Simulation summary

Compound	Symmetry	System	Theory	Remark	Enthalpy of formation [eV/atom]	measured
Mo₃WNbTa₃	Cmm2	-	DFT (PBE)	-	-0.08	-
NiHoSi	Pnma	-	DFT (PBE)	-	-0.83	-
Mn6PbGe	P4/mmm	-	PET-OMat-S (machine-learned potential)	not the ground state	0.18	-
NbTaSe₅	P2/m	-	DFT (PBEsol)	-	-0.38	-
NiRu₂CoSi₄	Pm	-	MACE-MPA-0 (machine-learned potential)	-	-0.55	-
PdAg₂Br₄	P4/mmm	-	DFT (PBEsol)	-	-0.31	-
Ba₂GeTe₃	P3̄m1	-	DFT (PBEsol)	-	-1.14	-
calcium diiodide	-	2D slab	DFT (PBEsol)	-	-1.82	-
NiIrSi₂	P4mm	-	DFT (PBE)	-	-0.50	-
PtNi5	P2/m	-	DFT (PBE)	-	-0.02	-
SnPbTe₂	P4/mmm	-	DFT (r2SCAN)	-	-0.38	-
PTaBr8	P2/m	-	PBE+D3(BJ)	-	-0.78	-
Bi₃Ba₄NaO	I4/mcm	-	MACE-MPA-0 (machine-learned potential)	-	-1.25	-
NbBiBa₂O₆	P4/mmm	-	SCAN	doubtful: it includes the strain energy of another functional's geometry	-2.57	-
InLiB₂C₂	P3̄m1	-	DFT (PBE)	doubtful: it includes the strain energy of another functional's geometry	0.03	-
Ga₂Sc₅N₇	C2/m	-	DFT (PBE)	doubtful: it includes the strain energy of another functional's geometry	-1.34	-
VSr₂Si₂O₈	P4bm	-	PBE+U	-	-3.20	-
Nb₂LiNaO₆	R3	-	DFT (PBEsol)	doubtful: it includes the strain energy of another functional's geometry	-2.59	-
NbSi2C2Sn	P3m1	-	PET-OMAD-S (machine-learned potential)	-	0.37	-
η-InCu₂	-	-	PW91	doubtful: it includes the strain energy of another functional's geometry	0.12	formation enthalpy -24 kJ/mol (η)
HfSnPb₂O₆	P4/mmm	-	SevenNet-l3i5 (machine-learned potential)	-	-1.96	-
γ′-AlCu₃	-	-	DFT (PBEsol)	-	-0.21	AlCu3 (phase not stated): formation enthalpy -16.8 kcal/mol (298 K)
ordered Ge₀.₅Sn₀.₅O₂	Cmmm	-	DFT (r2SCAN)	-	-1.86	-
ordered W₀.₅Mo₀.₅Te₂	P6̄m2	-	rev-vdW-DF2	-	-0.15	-
WSi2	Fm-3m	-	DFT (PBE)	doubtful: it includes the strain energy of another functional's geometry	0.53	WSi2 (C11 tetragonal, I4/mmm): formation enthalpy -22 kcal/mol
Cu₃MgO₄	P3m1	-	WC	doubtful: it includes the strain energy of another functional's geometry	-0.96	-
Cr₂Ta	P6₃/mmc	-	BLYP	doubtful: it includes the strain energy of another functional's geometry	-0.04	Cr2Ta (phase not stated): formation enthalpy -27 kJ/mol
ScYSi₂O₇	C2	-	DFT (PBEsol)	-	-3.31	-
FeMnB₂	Pmc2₁	-	DFT (PBEsol)	-	-0.49	-
orthorhombic triiron boride	Pnma	-	DFT (PBEsol)	-	-0.25	-
BaAu2	P6/mmm	-	DFT (PBEsol)	-	-0.66	-
GeBiSbS₄	I4̄m2	-	DFT (LDA)	-	-0.30	-